Task: estimate the r2SCAN meta-GGA result for monoclinic La$_{8}$RuAl$_{2}$ intermetallic (C2/m).
Answer: bulk elastic modulus 42 GPa

Q: What does r2SCAN+rVV10 give for monoclinic La$_{6}$P$_{5}$S (C2/m)?
A: The elastic modulus c$_{46}$ is 20.0 GPa.